First-principles data

chalcopyrite GaAlP2; PET-OMat-S (machine-learned potential); relative energy E_rel (reference: R3m structure): 0.23 meV atom⁻¹
SnHfO3 [R-3c]; MACE-MPA-0 (machine-learned potential); relative energy E_rel (reference: R3m structure): 61.15 meV atom⁻¹